Calculated properties

At the ωB97X-D3(BJ) level, the gas-phase reaction of RhCl(CO)₂ with Cl₂ giving the oxidative-addition product RhCl₃(CO)₂ shows a q<sub>Hirshfeld</sub>(Rh) in the product of 0.46 e.